{"formula": "palladium monoselenide", "sg": "P4₂/m", "case": "under uniaxial strain of -2.4% in the [110] direction", "xc": "RPBE", "average DOS within approximately ±0.4 eV of the Fermi level [states/eV per atom]": 0.212}
{"formula": "Sn5Si7", "sg": "P3m1", "case": "on the lattice of Ge5Si7", "xc": "PW91", "average DOS within approximately ±0.4 eV of the Fermi level [states/eV per atom]": 0.089}
{"formula": "Ti₃CuAl₂", "sg": "P2/m", "xc": "LDA", "average DOS within approximately ±0.4 eV of the Fermi level [states/eV per atom]": 0.925}
{"formula": "TiMo₃S₈", "sg": "P-6m2", "xc": "LDA", "average DOS within approximately ±0.4 eV of the Fermi level [states/eV per atom]": 0.130}